crystal & space group & case & method & remark & result \\
\hline
W2S3Te & Pmc21 & sheet, 2 layers & PBE+D3(BJ) & - & hole eff. mass (directional harmonic avg.) 1.669 mₑ \\
trigonal TiSiC$_{2}$ & P3m1 & Ta substituting for Ti (site 1 of 2), 1/8 substitution & DFT-PBE & - & unit cell dimension a 3.215 Å; unit cell dimension c 10.66 Å; average distance from the dopant site to its 4 nearest neighbors 2.042 Å; change in cell volume per atom 0.754 % \\
chalcopyrite MgSnAs2 & I-42d & - & DFT-PBEsol & - & calculated energy gap 0.5 eV \\
tetragonal ordered LuSe$_{0.5}$S$_{0.5}$ & P4/mmm & - & PBEsol+D3(BJ) & doubtful: it includes the strain energy of another functional's geometry & mixing enthalpy with respect to Fm$\bar{3}$m LuS and Fm$\bar{3}$m LuSe 29.59 meV/atom \\